Task: estimate the HSE06+D3(BJ) result for SiSe2F5 (C2/m) (+2.25% shear strain between [100] and [010]).
Answer: DOS within ~0.2 eV of EF 0.083 states/eV per atom, E_strain 0.741 meV atom⁻¹ and stress in shear 0.682 GPa

Task: estimate the HSE06 result for CaScLi2Ga2 (P-3m1, no. 164) (+1.5% biaxial strain in the (0001) plane).
Answer: DOS within ~0.2 eV of EF 0.462 states/eV per atom, E_strain 3.605 meV atom⁻¹ and average in-plane stress (σxx + σyy)/2 (tensile > 0) 1.768 GPa

Task: estimate the WC result for LaRh2B2N (I4/mmm, no. 139).
Answer: DOS within ~0.2 eV of EF 0.174 states/eV per atom

Q: What does r²SCAN+SOC give for LuTiSi (P4/nmm)?
A: The DOS within ~0.2 eV of EF is 0.800 states/eV per atom.

Task: estimate the LDA result for AlB4As5 (R3m, no. 160).
Answer: DOS within ~0.2 eV of EF 0.053 states/eV per atom

Task: estimate the r2SCAN result for YNiGa2 (R-3m).
Answer: DOS within ~0.2 eV of EF 0.529 states/eV per atom, ⟨vF⟩ 4.682 10⁵ m/s, Drude plasma energy ħω_p averaged over directions 4.674 eV, unscreened plasma energy in the basal plane 5.354 eV, Drude plasma energy ħω_p along the c axis 2.864 eV and (ρλ)_avg over directions 13.56 10⁻¹⁶ Ω m²

Q: What does PBEsol give for Ba2MgInZn2Ga4 (C222, no. 21) (-1.5% biaxial strain in the (001) plane) (remark: doubtful)?
A: The DOS within ~0.2 eV of EF is 0.422 states/eV per atom.

Task: estimate the optB88-vdW result for L12 MnNi3 (Pm-3m) (+2% uniaxial strain along [110]).
Answer: DOS within ~0.2 eV of EF 1.086 states/eV per atom, ⟨vF⟩ 2.449 10⁵ m/s, spin polarization ratio near the Fermi energy 3.44 %, largest on-site spin moment 3.191 Bohr magnetons, E_strain 3.001 meV atom⁻¹ and uniaxial stress (tension positive) 4.211 GPa
Experimentally, unstrained MnNi3 (Cu3Au type, ordered, Pm-3m) has an ordered moment of 3.18 μB (for Mn, 298 K, neutron diffraction).

Q: What does LDA (VWN) give for MgIrGa (I4mm, no. 107) (+2% biaxial strain in the (001) plane, other dimensions held)?
A: The DOS within ~0.2 eV of EF is 0.484 states/eV per atom and the ⟨vF⟩ is 3.458 10⁵ m/s.

Q: What does LDA give for SmBi2O4Cl (P4/mmm, no. 123)?
A: The DOS within ~0.2 eV of EF is 1.045 states/eV per atom, the spin polarization ratio near the Fermi energy is 99.51 % and the largest on-site spin moment is 5.074 Bohr magnetons.

Q: What does r²SCAN+SOC give for Ti3Mo5 (Fmmm, no. 69)?
A: The DOS within ~0.2 eV of EF is 1.069 states/eV per atom.

Q: What does r²SCAN+rVV10 give for SrGa4 (I4/mmm, no. 139)?
A: The DOS within ~0.2 eV of EF is 0.183 states/eV per atom.